First-principles data

Q: What does LDA on r2SCAN+rVV10 geometries give for a dopant–vacancy pair (Al on the Hf site, O vacancy) at the head-to-tail 90° (011) domain wall in the Pca21 phase of HfO2 (a twin that exchanges b and c, by the operation (a,c,b), charge +1, defect at (0.5, 0, 0.5) and (0.25, -0.25, 0.75) of the non-polar parent's cell, 3-fold O site, one defect per 74 Å² of wall) (remark: not checked against measurements; the periodic cell distorts the wall's potential step; the wall slides freely from some places; uncorrected for its images' field, which can attract the wall)?
A: The energy of attraction between the defect and the domain wall (negative if they repel) is 0.481 eV.

Q: What does LDA on r2SCAN+rVV10 geometries give for N in place of O at the 180° domain wall on (010) in polar orthorhombic (Pca21) ZrO2 (with the tetragonal pattern kept and the polar layers in register, charge -1, defect at (0.25, 0.75, 0.25) of the non-polar parent's cell, 3-fold O site, one defect per 54 Å² of wall) (remark: not checked against measurements; the wall slides freely from some places; uncorrected for its images' field, which can attract the wall)?
A: The energy of attraction between the defect and the domain wall (negative if they repel) is 0.413 eV.